(001) As4 Ge1 Sn1 Zn2 surface [I-4], top layer half a layer of As, then ZnSn, from the bulk band edges / HSE06 / E_vac − E_CBM: 4.3 eV
GeSi2O6 [C2/c], O vacancy, site 8f at 0.11 0.12 0.55 / r²SCAN with HSE06 band edges (remark: further charges may be stable) / (0/2+) defect level above the top of the valence band: 2.30 eV / (0/2+) defect level below the bottom of the conduction band: 4.33 eV